Simulation summary

1. pristine Cu(111), surface Cu atom (bonded to 9 Cu, and to Ru of the adsorbate; level with the adsorbate-free surface's top heavy atom; one of 2 alike) beside intact adsorbed tricarbonyl(1,3-cyclohexadiene)ruthenium, surface concentration Γ = 1.14 nm⁻²: PBEsol ΔSCF on r2SCAN+rVV10 geometries (remark: its lab check passed, but had no case like this; partly dissociated, with a bond stretched by over 18%; at best metastable, as a reacted form is lower) E$_B$(Cu 2p3/2) (E$_F$ = 0, calibrated to one experimental line) 932.64 eV, ΔBE(Cu 2p3/2) vs. the substrate peak -0.17 eV